Simulation summary

Compound  Space group  Method  Lattice constant a [Å]  Lattice constant b [Å]  Lattice constant c [Å]
ZnInMnO4  Imma, #74  PBE+U  5.999  6.256  9.197